Relaxed structures from a DFT study of the gas-phase protolysis Pt(CH3)3Cp + CH3OH → Pt(CH3O)(CH3)3 + CpH

They can include metastable forms and fragments. Learned potentials proposed many of the starting structures.

The products' complex (9 C, 18 H, 1 O and 1 Pt atoms, singlet), relaxed in ωB97X-D3(BJ):
29
pbc="F F F"
Pt 0.348 0.355 -0.405
C 1.196 1.941 -1.321
H 1.056 2.883 -0.772
H 2.273 1.749 -1.447
H 0.738 2.032 -2.32
C 1.211 0.961 1.338
H 2.113 0.33 1.413
H 1.51 2.017 1.3
H 0.573 0.799 2.217
C -1.07 1.592 0.395
H -1.493 1.194 1.33
H -1.863 1.65 -0.37
H -0.706 2.61 0.592
C -0.086 -1.774 0.81
H 0.893 -2.162 0.525
C -1.138 -1.586 -0.049
H -1.121 -1.825 -1.113
C -2.386 -1.334 0.756
H -2.936 -0.424 0.469
C -1.883 -1.315 2.174
H -2.514 -1.11 3.041
C -0.563 -1.588 2.195
H 0.071 -1.657 3.081
C 1.793 -0.616 -2.912
H 1.917 -1.516 -3.543
H 2.803 -0.304 -2.579
H 1.403 0.191 -3.565
O 0.944 -0.91 -1.841
H -3.083 -2.18 0.601
